Calculated properties

La2MnRh3As4 (P-4m2, No. 115) was studied in DFT (r2SCAN), where its ΔHf equals -1.03 eV per atom.